Simulation summary

compound	space group	method	result	experimental value
In4SbP3	P-43m	PBEsol	longitudinal sound speed in the polycrystalline material 4.330 km s⁻¹; transverse sound velocity vt of the polycrystalline aggregate 2.329 km s⁻¹; Debye temperature (elastic) 256.4 K	-
zinc-blende BeSe	F-43m	r2SCAN+D4	calculated band gap Eg 3.09 eV	band gap 4.2 eV
2H-AlN	-	r²SCAN	electron band mass 0.31 m₀	-
Pb2NH	R-3m	vdW-DF2	enthalpy of formation 0.38 eV atom⁻¹	-